Computed values

dried amorphous SiO2, with strained, exposed Si and 1.4 free OH per nm², surface Si atom (bonded to 4 O, and to N of the adsorbate; 1.5 Å below the adsorbate-free surface's top heavy atom) beside intact adsorbed SiH2(NEt2)2, coverage 0.69 per nm² | r2SCAN ΔSCF on r2SCAN+rVV10 geometries (remark: its lab check passed, but had no case like this; one small patch, and a learned potential made the glass; the surface is metastable, as it has a lower form; at best metastable, as a reacted form is lower) | Si 2p3/2 binding energy (referenced to the vacuum level of the adsorbate-free surface, calibrated to one measured line) 109.02 eV | Si 2p3/2 BE shift from the substrate signal 0.21 eV | initial-state contribution to the Si 2p3/2 core-level shift relative to the substrate peak 0.68 eV | Si 2p3/2 final-state shift vs. the substrate line -0.47 eV
(2×1)-reconstructed Si(100) surface with one Si–OH and one Si–H per dimer, all Si–OH on the same side of the row, surface Si atom (bonded to O and 2 Si, and to O of the adsorbate; 1.4 Å below the adsorbate-free surface's top heavy atom) beside reacted SOCl2 (split into Cl2S (with no bond to the surface) and O (on Si)), surface coverage 0.85 nm⁻² | r2SCAN ΔSCF on r2SCAN+rVV10 geometries (remark: its lab check passed, but had no case like this; the surface is metastable, as it has a lower form; other products may be lower) | Si 2p3/2 binding energy (referenced to the vacuum level of the adsorbate-free surface, calibrated to one measured line) 105.26 eV | Si 2p3/2 BE shift from the substrate signal 1.69 eV | initial-state contribution to the Si 2p3/2 core-level shift relative to the substrate peak 0.91 eV | Si 2p3/2 final-state shift vs. the substrate line 0.78 eV
clean Si0.5Ge0.5(100)-p(2×2) with buckled dimers, surface Si atom (bonded to 2 Si and Ge, and to Cl of the adsorbate; 0.7 Å below the adsorbate-free surface's top heavy atom) beside intact adsorbed HfCl4, surface coverage 0.82 nm⁻² | r2SCAN ΔSCF on r2SCAN+rVV10 geometries (remark: its lab check passed, but had no case like this; one random arrangement of the alloy) | Si 2p3/2 binding energy (referenced to the vacuum level of the adsorbate-free surface, calibrated to one measured line) 104.88 eV | Si 2p3/2 BE shift from the substrate signal 0.67 eV | initial-state contribution to the Si 2p3/2 core-level shift relative to the substrate peak 0.58 eV | Si 2p3/2 final-state shift vs. the substrate line 0.09 eV
clean β-Si3N4(0001) slab, surface Si atom (bonded to 3 N, and to Cl of the adsorbate; 0.3 Å below the adsorbate-free surface's top heavy atom; Si-N 1.60 to 1.77 Å, Si-adsorbate Cl 2.19 Å) beside intact adsorbed Si2Cl6, surface coverage 0.67 nm⁻² | r2SCAN ΔSCF on r2SCAN+rVV10 geometries (remark: its lab check passed, but had no case like this; the surface is metastable, as it has a lower form; partly dissociated, with a bond stretched by over 18%; at best metastable, as a reacted form is lower) | Si 2p3/2 binding energy (referenced to the vacuum level of the adsorbate-free surface, calibrated to one measured line) 106.91 eV | Si 2p3/2 BE shift from the substrate signal 0.10 eV | initial-state contribution to the Si 2p3/2 core-level shift relative to the substrate peak 0.15 eV | Si 2p3/2 final-state shift vs. the substrate line -0.05 eV
clean m-HfO2(001), Si atom (bonded to 4 F, and to O of the surface) of intact adsorbed SiF4, surface coverage 0.95 nm⁻² | HSE06 ΔSCF on r2SCAN+rVV10 geometries (remark: its lab check passed, but had no case like this; the surface is metastable, as it has a lower form; at best metastable, as a reacted form is lower; a bond of the surface opens) | Si 2p3/2 binding energy (referenced to the vacuum level of the adsorbate-free surface, calibrated to one measured line) 110.23 eV
bare NiSi(010), in the setting Pnma, whose b is the shortest axis, surface Si atom (bonded to 4 Ni and Si, and to O of the adsorbate; level with the adsorbate-free surface's top heavy atom) beside intact adsorbed dicobalt hexacarbonyl tert-butylacetylene, coverage 0.44 per nm² | PBEsol ΔSCF on r2SCAN+rVV10 geometries (remark: its lab check passed, but had no case like this; the thin slab distorts; the surface is metastable, as it has a lower form; partly dissociated, with a bond stretched by over 18%; a bond of the surface opens) | EB(Si 2p3/2) (EF = 0, calibrated to one experimental line) 100.07 eV | Si 2p3/2 BE shift from the substrate signal 0.30 eV
clean C54-TiSi2(001) slab, surface Si atom (bonded to 4 Ti, and to Hf of the adsorbate; 0.1 Å above the adsorbate-free surface's top heavy atom) beside intact adsorbed HfCp(NMe2)3, surface coverage 0.64 nm⁻² | PBEsol ΔSCF on r2SCAN+rVV10 geometries (remark: its lab check passed, but had no case like this; the thin slab distorts; the surface is metastable, as it has a lower form; partly dissociated, with a bond stretched by over 18%; at best metastable, as a reacted form is lower) | EB(Si 2p3/2) (EF = 0, calibrated to one experimental line) 99.29 eV | Si 2p3/2 BE shift from the substrate signal 0.13 eV